DFT results

Q: What does rev-vdW-DF2//r2SCAN+rVV10 give for the reaction HfCp(NMe2)3 → Hf(NMe2)3* + C5H5* (HfCp(NMe2)3 = (cyclopentadienyl)tris(dimethylamido)hafnium) on clean Pt(111) (lateral cell area: 1.07 nm²) (remark: r2SCAN+rVV10 missed its lab check on barriers; a lower path may exist; crowded by its periodic images; its electronic state is in doubt)?
A: The activation barrier from the adsorbed state is 1.15 eV and the transition-state energy relative to the separated reactants is -1.43 eV.

Q: What does transition-state theory on optB88-vdW//r2SCAN+rVV10 give for Mo(CO)6 adsorbed on a full inhibitor layer of methanethiol (bound by MeSH → CH3S* + ½ H2; 6.2 per nm²), less one molecule per cell, on pristine (100) surface of TiN (lateral cell area: 1.78 nm²) (remark: not checked against measurements; with estimated vibrations)?
A: The log10 of the rate constant for non-dissociative desorption in s⁻¹ at 150 °C is 11.9 and the log10 of the rate constant for non-dissociative desorption in s⁻¹ at 250 °C is 12.8.

Q: What does transition-state theory on optB88-vdW//r2SCAN+rVV10 give for the reaction [C3H4F3S]* + Ru(tmm)(CO)3 → [C3H4F3S]Ru(tmm)(CO)2* + CO (Ru(tmm)(CO)3 = tricarbonyl(trimethylenemethane)ruthenium) at a full inhibitor layer of CF3C2H4SH (bound by CF3C2H4SH → C3H4SF3* + ½ H2; 5.7 per nm²) on clean Ru(0001) (1.57 nm² supercell, gas pressure 10 Pa) (remark: not checked against measurements; from a constrained structure, not a true saddle; its electronic state is in doubt; the final products' energy is unknown; with estimated vibrations)?
A: The lg(r_net / s⁻¹) per site, competing pathways excluded, T = 150 °C is -111.9, the lg(r_net / s⁻¹) per site, competing pathways excluded, T = 250 °C is -90.7 and the lg(r_net / s⁻¹) per site, competing pathways excluded, T = 350 °C is -76.3.

Task: estimate the optB88-vdW//r2SCAN+rVV10 result for the reaction Mo(cht)(CO)3 → Mo(cht)(CO)2* + CO* (Mo(cht)(CO)3 = tricarbonyl(cycloheptatriene)molybdenum) on bare cubic TaN(100), distorted (1.54 nm² cell) (remark: not checked against measurements; a structure isn't fully relaxed; its electronic state is in doubt; the ideal slab's distortion is peculiar to this cell).
Answer: ΔE, separated reactants → adsorbed products, annealed surface -2.73 eV

Q: What does rev-vdW-DF2//r2SCAN+rVV10 give for (1,3-cyclohexadiene)(methylcyclopentadienyl)iridium adsorbed on bare Cu(111) (0.88 nm² cell) (remark: this method missed its lab check on desorption)?
A: The molecular E_ads, negative for exothermic adsorption is -0.67 eV.

Task: estimate the transition-state theory on HSE06-D3(BJ)//r2SCAN+rVV10 result for the reaction O-H* + Hf(NMe2)4 → O-Hf(NMe2)3* + HNMe2 (Hf(NMe2)4 = tetrakis(dimethylamido)hafnium) at a full inhibitor layer of pinacolborane (bound by HBpin + H* → BC6H12O2* + H2; 3.3 per nm²) on OH-terminated amorphous HfO₂ (6.7 OH nm⁻²) (1.19 nm² supercell, gas pressure 10 Pa) (remark: not checked against measurements; from a constrained structure, not a true saddle; one patch of a glass that a learned potential made; the final products' energy is unknown; with estimated vibrations).
Answer: lg(r_net / s⁻¹) per site, competing pathways excluded, T = 150 °C -79.3, lg(r_net / s⁻¹) per site, competing pathways excluded, T = 250 °C -65.2 and lg(r_net / s⁻¹) per site, competing pathways excluded, T = 350 °C -55.6

Task: estimate the transition-state theory on optB88-vdW//r2SCAN+rVV10 result for H2O adsorbed on a full inhibitor layer of bis(dimethylamino)dimethylsilane (bound by SiMe2(NMe2)2 → SiC4H12N* + C2H6N*; 1.3 per nm²) on bare C54-TiSi2(001) (1.57 nm² cell) (remark: r2SCAN+rVV10 missed its lab check on layers' densities and losses; the slab has a lower form).
Answer: Arrhenius activation energy for molecular desorption (250 °C) 0.60 eV, log10 of the rate constant for non-dissociative desorption in s⁻¹ at 150 °C 8.5, log10 of the rate constant for non-dissociative desorption in s⁻¹ at 250 °C 9.9, log10 of the rate constant for non-dissociative desorption in s⁻¹ at 350 °C 10.9 and log10 of the rate constant for non-dissociative desorption in s⁻¹ at 450 °C 11.5

Q: What does transition-state theory on optB88-vdW//r2SCAN+rVV10 give for MoCl5 adsorbed on a full inhibitor layer of butanethiol (bound by BuSH + OH* → C4H9S* + H2O; 5.8 per nm²) on OH-terminated hexagonal La₂O₃(0001) at a coverage of 10.0 OH nm⁻² (1.20 nm² supercell, gas pressure 10 Pa) (remark: not checked against measurements; the slab has a lower form; the surface has many forms, and lower ones may exist; with estimated vibrations)?
A: The log10 of the equilibrium fractional coverage of the molecular (non-dissociated) precursor state at 400 °C, ignoring its reactions is -8.6.

Q: What does optB88-vdW//r2SCAN+rVV10 give for the reaction Si-H* + Si3H8 → Si-SiH2(SiH3)* + SiH4 on H–Si(110) (every top-layer Si singly H-terminated) (lateral cell area: 1.25 nm²) (remark: r2SCAN+rVV10 missed its lab check on barriers)?
A: The activation barrier from the adsorbed state is 2.51 eV and the transition-state energy relative to the separated reactants is 2.02 eV.

Task: estimate the optB88-vdW//r2SCAN+rVV10 result for tetrakis(dimethylamido)hafnium adsorbed on a full inhibitor layer of (dimethylamino)trimethylsilane (bound by SiMe3(NMe2) → SiC5H14N* + ½ H2; 2.0 per nm²), less one molecule per cell, on clean Rh(111) (lateral cell area: 0.99 nm²) (remark: not checked against measurements; its electronic state is in doubt; r2SCAN+rVV10's magnetism here may be an artefact).
Answer: molecular E_ads, negative for exothermic adsorption -1.34 eV

Task: estimate the transition-state theory on r2SCAN+rVV10 result for the reaction O-H* + AlH3(NMe3) → O-AlH2(NMe3)* + H2 (AlH3(NMe3) = trihydrido(trimethylamine)aluminium) on OH-terminated amorphous SiO₂ (4.1 OH nm⁻²) (1.45 nm² supercell, gas pressure 10 Pa) (remark: this method missed its lab check on sticking probabilities; one patch of a glass that a learned potential made; the slab has a lower form).
Answer: lg(r_net / s⁻¹) per site, competing pathways excluded, T = 150 °C 4.4, lg(r_net / s⁻¹) per site, competing pathways excluded, T = 250 °C 4.4, lg(r_net / s⁻¹) per site, competing pathways excluded, T = 350 °C 4.3 and lg(r_net / s⁻¹) per site, competing pathways excluded, T = 450 °C 4.0

Task: estimate the transition-state theory on HSE06-D3(BJ)//r2SCAN+rVV10 result for the reaction C8H11O3Si* + H2 → C8H12O3Si + H* at a full inhibitor layer of trimethoxy(phenyl)silane (bound by SiPh(OMe)3 + H* → SiC8H11O2* + CH4O; 1.8 per nm²) on OH-terminated amorphous Al₂O₃ (7.2 OH nm⁻²) (1.11 nm² supercell, gas pressure 10 Pa) (remark: r2SCAN+rVV10 missed its lab check on layers' densities and losses; crowded by its periodic images; one patch of a glass that a learned potential made; other bonds change too; the slab has a lower form; with estimated vibrations).
Answer: base-10 logarithm of the reverse rate coefficient in s⁻¹ at 250 °C 9.4

Q: What does r2SCAN+rVV10 give for the reaction N-[C6H12BO2]* + Hf(NMe2)4 → N-Hf(NMe2)3* + [C6H12BO2]NMe2 (Hf(NMe2)4 = tetrakis(dimethylamido)hafnium) at a full inhibitor layer of pinacolborane (bound by HBpin + H* → BC6H12O2* + H2; 1.7 per nm²), less one molecule per cell, on amorphous Si₃N₄ surface with 4.3 NH₂ nm⁻² and 4.3 NH nm⁻² (lateral cell area: 1.16 nm²) (remark: not checked against measurements; crowded by its periodic images; its edge-sharing tetrahedra may be unusually reactive; one patch of a glass that a learned potential made; the slab has a lower form)?
A: The activation barrier from the adsorbed state is 2.38 eV.

Q: What does transition-state theory on rev-vdW-DF2//r2SCAN+rVV10 give for the reaction [C6H5N]H* + HfCl4 → [C6H5N]HfCl3* + HCl at a full inhibitor layer of aniline (bound by aniline → C6H6N* + ½ H2; 2.7 per nm²), less one molecule per cell, on clean W(110) (1.48 nm² supercell, gas pressure 10 Pa) (remark: not checked against measurements; from a constrained structure, not a true saddle; with estimated vibrations)?
A: The Arrhenius activation energy referenced to the adsorbed state at 250 °C is 1.11 eV, the log10 of the forward rate constant from the adsorbed state (s⁻¹) at 250 °C is 2.4 and the log10 γ (γ = reaction probability per collision) at 250 °C is 0.0.

Q: What does transition-state theory on ωB97M-V//r2SCAN+rVV10 give for the reaction Ge-H* + Ru(EtCp)2 → Ge-Ru(EtCp)* + EtCpH (Ru(EtCp)2 = bis(ethylcyclopentadienyl)ruthenium) at a full inhibitor layer of (dimethylamino)trimethylsilane (bound by SiMe3(NMe2) + H* → SiC3H9* + C2H7N; 3.3 per nm²) on Si-OH/Ge-H-terminated Si₀.₅Ge₀.₅(100), every dimer having OH on its Si and H on its Ge, on alternate sides of the row (1.22 nm² supercell, gas pressure 10 Pa) (remark: not checked against measurements; a structure isn't fully relaxed; from a constrained structure, not a true saddle; one random arrangement of the alloy; the final products' energy is unknown; with estimated vibrations)?
A: The lg(r_net / s⁻¹) per site, competing pathways excluded, T = 150 °C is -74.1, the lg(r_net / s⁻¹) per site, competing pathways excluded, T = 250 °C is -60.1 and the lg(r_net / s⁻¹) per site, competing pathways excluded, T = 350 °C is -50.6.

Q: What does transition-state theory on r2SCAN+rVV10 give for the reaction [C4H9S]* + ZnEt2 → Et* + [C4H9S]ZnEt* (ZnEt2 = diethylzinc) at a full inhibitor layer of butanethiol (bound by BuSH → C4H9S* + ½ H2; 5.9 per nm²), less one molecule per cell, on clean Mo(110) (1.54 nm² supercell, gas pressure 10 Pa) (remark: not checked against measurements; from a constrained structure, not a true saddle; the product can fall back, so it assumes a further step that takes 1 s; the separated products may be too high; the top may be a constrained point on the way into the layer; with estimated vibrations)?
A: The lg(r_net / s⁻¹) per site, competing pathways excluded, T = 150 °C is -7.7, the lg(r_net / s⁻¹) per site, competing pathways excluded, T = 250 °C is -8.8 and the lg(r_net / s⁻¹) per site, competing pathways excluded, T = 350 °C is -9.6.

Q: What does optB88-vdW//r2SCAN+rVV10 give for the reaction HfCp2Cl2 → C10H9Cl2Hf* + H* (by C-H scission; HfCp2Cl2 = dichlorobis(cyclopentadienyl)hafnium) on clean Co(0001) (lateral cell area: 0.84 nm²) (remark: r2SCAN+rVV10 missed its lab check on barriers)?
A: The transition-state energy relative to the separated reactants is -0.73 eV.

Task: estimate the transition-state theory on rev-vdW-DF2//r2SCAN+rVV10 result for MoCl5 adsorbed on hydroxylated rutile SnO₂(110), with 4.7 terminal OH and 4.7 bridging OH per nm² (1.29 nm² supercell, gas pressure 10 Pa) (remark: not checked against measurements; includes a surface proton's move; sensitive to the slab's thickness).
Answer: log10 of the equilibrium fractional coverage of the molecular (non-dissociated) precursor state at 250 °C, ignoring its reactions 0.0

Q: What does optB88-vdW//r2SCAN+rVV10 give for the reaction MoO2Cl2 → MoO2Cl* + Cl* at a full inhibitor layer of butanethiol (bound by BuSH → C4H9S* + H*; 4.4 per nm²), less one molecule per cell, on adsorbate-free (010) face of NiSi (Miller indices referred to the Pnma cell with b shortest) (lateral cell area: 1.13 nm²) (remark: not checked against measurements; the reference layer relaxed to a lower form; the slab has a lower form)?
A: The ΔE_r for forming the adsorbed products from the non-interacting reactants is -2.34 eV.

Task: estimate the r2SCAN+rVV10 result for the reaction N-H* + Mo(PhEt)2 → N-Mo(PhEt)(PhEt·H)* (Mo(PhEt)2 = bis(ethylbenzene)molybdenum) on amorphous Si2N2O with 1.7 NH2, 3.4 OH and 3.4 NH per nm² (1.18 nm² cell) (remark: its edge-sharing tetrahedra may be unusually reactive; one patch of a glass that a learned potential made; the slab has a lower form).
Answer: newly formed H-C bond length in the product 1.26 Å and newly formed Mo-N bond length in the product 2.24 Å

Task: estimate the transition-state theory on rev-vdW-DF2//r2SCAN+rVV10 result for the reaction O-H* + MoCl5 → O-MoCl4* + HCl at a full inhibitor layer of trimethoxy(propyl)silane (bound by Si(nPr)(OMe)3 + H* → SiC5H13O2* + CH4O; 2.3 per nm²), less one molecule per cell, on hydroxylated monoclinic ZrO2(-111), with 4.5 bridging OH per nm² (1.33 nm² cell, gas at 10 Pa) (remark: not checked against measurements; other bonds change too; with estimated vibrations).
Answer: base-10 logarithm of the reverse rate coefficient in s⁻¹ at 400 °C 11.1 and log10 γ (γ = reaction probability per collision) at 400 °C 0.0

Task: estimate the r2SCAN+rVV10 result for the reaction Ge-H* + RuO4 → Ge-(RuO4·H)* on Ge(100)-(2×1) with H-Ge-Ge-H surface dimers (one H per dimer atom) (lateral cell area: 1.28 nm²) (remark: not checked against measurements).
Answer: ΔE, separated reactants → adsorbed products, annealed surface -2.65 eV

Q: What does optB88-vdW//r2SCAN+rVV10 give for tetrakis(dimethylamido)hafnium adsorbed on bare tetragonal W₂N(001) in the β-Mo₂N structure (lateral cell area: 1.46 nm²) (remark: not checked against measurements; its electronic state is in doubt; the slab has a lower form)?
A: The molecular E_ads, negative for exothermic adsorption is -4.13 eV.

Task: estimate the transition-state theory on optB88-vdW//r2SCAN+rVV10 result for the reaction O-H* + MoO2Cl2 → O-MoO2Cl* + HCl at a full inhibitor layer of trimethoxy(propyl)silane (bound by Si(nPr)(OMe)3 + H* → SiC5H13O2* + CH4O; 2.0 per nm²) on amorphous WO₃, OH coverage 4.1 nm⁻² (native WOx model) (1.46 nm² supercell, gas pressure 10 Pa) (remark: not checked against measurements; a product has no bond to the surface, and might desorb; a surface atom is drawn up, over an unknown barrier; from a constrained structure, not a true saddle; one patch of a glass that a learned potential made; the separated products may be too high; with estimated vibrations).
Answer: lg(r_net / s⁻¹) per site, competing pathways excluded, T = 250 °C -5.1, lg(r_net / s⁻¹) per site, competing pathways excluded, T = 400 °C -4.2 and lg(r_net / s⁻¹) per site, competing pathways excluded, T = 550 °C -3.5

Q: What does optB88-vdW//r2SCAN+rVV10 give for the reaction Mo(NtBu)2(NMe2)2 → C12H29MoN4* + H* (by C-H scission; Mo(NtBu)2(NMe2)2 = bis(tert-butylimido)bis(dimethylamido)molybdenum) on disordered RuO₂ layer on Ru(0001), with 3.8 OH per nm² (a model of ruthenium's native oxide) (lateral cell area: 1.57 nm²) (remark: r2SCAN+rVV10 missed its lab check on barriers; its electronic state is in doubt; one patch of a glass that a learned potential made)?
A: The transition-state energy relative to the separated reactants is -2.04 eV.

Task: estimate the transition-state theory on rev-vdW-DF2//r2SCAN+rVV10 (no better than guessing on published processes) result for the initial uptake of Mo(C6H6)2 with no inhibitor on TiN(111) having a complete layer of O at the next N positions with H on one O in three, as against amorphous SiO₂ with 4.1 OH/nm² (p_precursor = 10 Pa) (remark: this method missed its lab check on sticking probabilities; first steps on ideal surfaces, not a film's selectivity; one patch of a glass that a learned potential made; the limits are for a further step that takes 1 s or no time; the slab has a lower form; this approach missed its lab check on selectivity; uptake on SiO2 may be too low; uptake on oxidised TiN may be too low).
Answer: lower limit of log10 of the uptake rate on oxidized TiN over that on SiO₂ at 150 °C -9.9, lower limit of log10 of the uptake rate on oxidized TiN over that on SiO₂ at 250 °C -7.8, lower limit of log10 of the uptake rate on oxidized TiN over that on SiO₂ at 350 °C -6.3, log10 of the oxidized-TiN/SiO₂ uptake rate ratio, upper limit, at 150 °C -6.5, log10 of the oxidized-TiN/SiO₂ uptake rate ratio, upper limit, at 250 °C -2.4 and log10 of the oxidized-TiN/SiO₂ uptake rate ratio, upper limit, at 350 °C 0.4

Task: estimate the RPBE//r2SCAN+rVV10 result for tetrakis(tert-butoxo)hafnium adsorbed on pristine (110) surface of NiAl (lateral cell area: 0.92 nm²) (remark: not checked against measurements; crowded by its periodic images).
Answer: molecular E_ads, negative for exothermic adsorption 2.53 eV